First-principles data

Formula; Symmetry; System; Theory; Remark; Result
Sc6Si2C; Fm-3m; (111) surface, 15.0 Å film; HSE06; -; theoretical VBM–CBM gap 0.00 eV
orthorhombic InAl2AsSb2; Imm2, no. 44; -; WC; -; "directional harmonic mean hole mass ⟨1/mh*⟩⁻¹ 0.122 m0; Voigt–Reuss–Hill shear modulus 28.56 GPa; Young's modulus (Voigt–Reuss–Hill average) 72.94 GPa; Poisson's ratio (Voigt–Reuss–Hill average) 0.277; calculated Vickers hardness (empirical relation) 4.312 GPa"
trigonal NbMoN (11-20); P3m1, no. 156; 4.6 Å thick layer; MS0; doubtful: it includes the strain energy of another functional's geometry; γ_surf 2.30 J/m2
Ta3NbAs4Se4; C2; -; PBEsol; -; cell volume per atom 18.4 Å³ per atom
monoclinic Cs4LiNi5S8; Cm, no. 8; well-separated dopants; HISS; -; "theoretical largest spacing between adjacent energy levels near the Fermi level 1.579 eV; theoretical occupied-unoccupied gap 0.575 eV; largest on-site spin moment 0.285 μB"
tetragonal GaAl2P2Sb (100); I-4m2, no. 119; 10.0 Å thick layer; HSE06; -; theoretical smallest direct gap 1.475 eV
orthorhombic Ni2InSn; Pmm2, no. 25; neutral Sn on the In site (next to 1 In, 6 Ni and 2 Sn), 24-atom supercell; r2SCAN; -; density of electronic states g(E) within roughly 0.4 eV on either side of the Fermi level 0.491 states/eV per atom
trigonal HfCoAl; P31m, no. 157; neutral Hf on the Co site (9-fold site), 27 atoms per supercell, pure elements as reference; vdW-DF-cx; doubtful: it includes the strain energy of another functional's geometry; ΔEf 2.99 eV
monoclinic Fe3PtNi8; P2/m, no. 10; neutral Fe on the Ni site (site 4 of 5), 24 atoms per supercell, pure elements as reference; r2SCAN; doubtful: it includes the strain energy of another functional's geometry; ΔEf 0.21 eV
tetragonal Mg4Rh3Cu (100); I4/mmm, no. 139; 10.9 Å thick layer; r2SCAN; -; "mean nearest-neighbour (NN) spacing 2.623 Å; height difference between the highest and lowest nuclei in the film 9.040 Å; separation of the closest pair of atoms 2.559 Å"
Au2Cu3InSn6; R-3; neutral Cu vacancy (next to 1 Au, 1 In and 6 Sn), 24-atom cell; optB86b-vdW; -; density of electronic states g(E) within roughly 0.4 eV on either side of the Fermi level 0.403 states/eV per atom
CaI2; R-3m; sheet, 4 layers; PBEsol+D3(BJ); -; E_vac − E_CBM 2.93 eV
C15 TiCo2; -; Pt incorporated on the Co sublattice, 1 out of 16; AM05; -; density of electronic states g(E) within roughly 0.4 eV on either side of the Fermi level 1.437 states/eV per atom
tetragonal Ti4RhAg (110); P4/mmm, no. 123; 4.2 Å thick layer; r2SCAN; -; E_vac − EF 3.98 eV
monoclinic InPS2Se2 (100); C2, no. 5; 5.9 Å thick layer; PBEsol; -; E_vac − E_CBM 4.56 eV
tetragonal CuZn8; I4/mmm, no. 139; Ga incorporated on the Zn sublattice (next to 2 Cu and 10 Zn), 1 out of 24; HSE06; -; density of electronic states g(E) within roughly 0.4 eV on either side of the Fermi level 0.281 states/eV per atom
L12 TiPt3; -; Zr incorporated on the Ti sublattice, 1 out of 8; HSE06; -; substitutional energy -0.75 eV
TaW2Mo4; I4mm; -; EAM (force field); -; "Voigt–Reuss–Hill shear modulus 121.2 GPa; Young's modulus (Voigt–Reuss–Hill average) 316.3 GPa; elastic constant C11 433.3 GPa; elastic constant C12 187.0 GPa; elastic constant C13 188.8 GPa; elastic constant C33 433.6 GPa"
MnFe2Ga; Fm-3m; (110) surface, 4.0 Å film; PBEsol+SOC; not the ground state; theoretical VBM–CBM gap 0.00 eV
cubic strontium aluminum niobate (Sr2AlNbO6); Fm-3m, no. 225; Ir incorporated on the Al sublattice, 1 out of 4; HSE06; doubtful: it includes the strain energy of another functional's geometry; substitutional energy 6.43 eV
hexagonal TiVZn6; P-6m2, no. 187; neutral Zn vacancy (site 2 of 2), 24 atoms per supercell, pure elements as reference; PET-OMat-S (machine-learned potential); -; ΔEf 1.30 eV
Sc3GaAlN5; Imm2; (010) surface, 6.6 Å film; HSE06; -; theoretical VBM–CBM gap 2.01 eV
monoclinic Pb3SeTe2 (010); C2/c, no. 15; 13.4 Å thick layer; HSE06; -; theoretical VBM–CBM gap 1.39 eV
Cu2HfS3; P21/m; (100) surface, 18.1 Å film; r2SCAN+D3(BJ)-ATM; -; γ_surf 0.47 J/m2